In5As3S3 in Cm was studied in r2SCAN, where its volume equals 28.1 Å³/atom.

podlesnoite (BaCa₂(CO₃)₂F₂) was studied in r2SCAN, where its shear modulus equals 34 GPa and its Young's modulus equals 86 GPa.

Within r2SCAN+rVV10, the (001) facet of HfBeBi in P4/nmm is found to have a surface energy of 0.21 J/m2.

VCoSn4 in I422 was studied in r2SCAN, where its formation energy equals 0.04 eV/atom.

Within r2SCAN, S in dilute solid solution in TiV₂C in Cmcm is found to have a heat of solution of S on C's site of -3.02 eV, a heat of solution of S on C's site at saturation of 0.22 eV and a change of volume by one atom of S on C's site of 7.4 Å³.

Within r2SCAN, sulvanite-type Cu3VTe4 in P-43m is found to have a magnetic moment of 0.00 μB/atom.

The (100) facet of PrLuO₃ perovskite was studied in the study of adsorption in HSE06 (starting from r2SCAN's structures) (remark: at this coverage), where its adsorption energy of H by HSE06 equals 0.42 eV.

Ag2CdSnTe3S in Cm was studied in r2SCAN+rVV10, where its share of the equilibrium shape on its main form of face equals 27 %.